CH2C(CH)C(CH2)O_ads on ruthenium (10-11) was studied in rev-vdW-DF2, where its shortest bond from adsorbate C to surface Ru equals 2.03 Å, its shortest bond from adsorbate O to surface Ru equals 2.09 Å, its longest C-C bond length within the adsorbate equals 1.49 Å and its C-O bond length within the adsorbate equals 1.36 Å.